compound  space group  system  theory  result
tetragonal MnSn4Te5 (100) surface  I4  top layer Te, then Sn  r²SCAN+rVV10  E_surf 0.43 J/m^2
tetragonal Ga2SiS  I-42d  Sn replacing Ga  r²SCAN with HSE06 band edges  N_unpaired (q = +1) 0.00; N_unpaired (q = 0) 1; N_unpaired (q = -1) 0.00